First-principles data

Compound, Symmetry, Case, Theory, E_surf [J/m^2]
LaMg4Cu, P-62m, (21-30) surface, r2SCAN meta-GGA, 0.95
rhombohedral AgAsO₃, "R3̄, #148", (112̄6) surface plane, r2SCAN meta-GGA, 0.53